DFT results

Crystal  Theory  Remark  Adsorption energy from the free atom (negative if bound) [eV]
lone Cu adatom on an Zr-doped Cu(100) surface (1/4 of top-layer sites substituted)  RPBE  the same calculation in r2SCAN+rVV10 missed its lab check on metal adatoms; the adatom is metastable, as it's lower once it enters or rearranges the surface; the adatom is partly embedded, or the surface buckles under it; the added element's arrangement is assumed  -3.261
lone Ru adatom on an Pt-doped Ru(0001) surface (1/4 of top-layer sites substituted)  r2SCAN+rVV10  this method missed its lab check on metal adatoms; the added element's arrangement is assumed  -5.215